DFT results

r²SCAN gives C on O's site next to interstitial F in α-quartz SiO2 in P3221 (remark: C_O–F_i can rearrange into a lower defect) a metastable (+1/+2) level relative to the valence band maximum of -0.39 eV and a metastable (-2/-1) level relative to the valence band maximum of 5.85 eV.

HSE gives the (Cu<sub>i</sub>–Y<sub>Hf</sub>) defect complex in baddeleyite-type hafnium oxide a metastable (-1/0) level relative to the valence band maximum of 5.19 eV, a metastable (-1/0) level's depth below the conduction band minimum of 0.50 eV, a metastable (-2/-1) level relative to the valence band maximum of 4.86 eV and a metastable (-2/-1) level's depth below the conduction band minimum of 0.83 eV.

r²SCAN predicts that Cl on O's site next to N on O's site in monoclinic ZrO2 in P21/c (remark: Cl_O–N_O(+5) may not be converged) has a metastable (+4/+5) level relative to the valence band maximum of 0.66 eV.

PBE0 predicts that N on O's site in hexagonal La2O3 in P-3m1 (remark: the host may rearrange around N_O(+2); N_O(+3) may not be converged) has a metastable (+2/+3) level relative to the valence band maximum of 1.98 eV.

r²SCAN predicts that the (H<sub>i</sub>–V<sub>Ti</sub>) defect complex in rutile titanium dioxide in P4<sub>2</sub>/mnm (remark: sensitive to the host's soft mode; the host may rearrange around v_Ti–H_i(+1); the host may rearrange around v_Ti–H_i(0)) has a metastable (0/+1) level relative to the valence band maximum of 0.52 eV.

HSE predicts that the (V<sub>Ga</sub>–Ca<sub>Ga</sub>) defect complex in β-gallium oxide in C2/m (remark: Ca_Ga–v_Ga can rearrange into a lower defect) has a metastable (+1/+2) level relative to the valence band maximum of 0.59 eV, a metastable (+1/+2) level's depth below the conduction band minimum of 3.60 eV, a metastable (-2/-1) level relative to the valence band maximum of 2.50 eV and a metastable (-2/-1) level's depth below the conduction band minimum of 1.68 eV.

r²SCAN predicts that the (O<sub>As</sub>–B<sub>Ga</sub>) defect complex in gallium arsenide has a metastable (0/+1) level relative to the valence band maximum of 0.69 eV, a metastable (-1/0) level relative to the valence band maximum of 0.23 eV and a metastable (-2/-1) level relative to the valence band maximum of 0.92 eV.

HSE gives the (Si<sub>Al</sub>–Hf<sub>Al</sub>) defect complex in alpha-alumina in R-3c a metastable (-2/-1) level relative to the valence band maximum of 6.98 eV, a metastable (-2/-1) level's depth below the conduction band minimum of 1.13 eV, a metastable (-3/-2) level relative to the valence band maximum of 7.93 eV and a metastable (-3/-2) level's depth below the conduction band minimum of 0.18 eV.